crystal; system; method; remark; ΔΔE_ads vs. clean surface (positive = weaker binding) [eV]
N2H4 adsorbed on Ru(0001) precovered with 1.3 cod per nm²; 1.59 nm² cell, cod: 1,5-cyclooctadiene; RPBE//rev-vdW-DF2; "the same calculation in rev-vdW-DF2 missed its lab check on clean surfaces; the clean surface's cell may differ in width"; 0.38